Calculated properties

compound & case & theory & shortest N–Rh bond length between adsorbate and surface [Å] & internal N-H bond length of the adsorbate [Å] \\
\hline
NH2(ads) on CH2CHCH2-precovered Rh(111) with a CH2CHCH2 areal density of 2.0 × 10^14 cm⁻² & surface cell area 1.01 nm² & rev-vdW-DF2 & 2.06 & 1.02 \\